DFT results

At the DFT-PBE level, antifluorite Rb2Te (Fm-3m) shows a minimum optical phonon frequency ω<sub>min</sub> at the Γ point (imaginary modes negative) of 69.87 1/cm.
According to GFN1-xTB (tight binding), BN (boron nitride) (P-6m2) (+3% uniaxial strain along [11-20]) has a minimum optical phonon frequency ω<sub>min</sub> at the Γ point (imaginary modes negative) of 10.26 1/cm.